At the DD-RSH-CAM level, an Au substitutional on Zn in IGZO (R3m, rhombohedral) shows a distance between Au and its nearest neighbor O in the -1 charge state of 1.97 angstrom and an Au off-site displacement, q = -1 of 0.85 angstrom.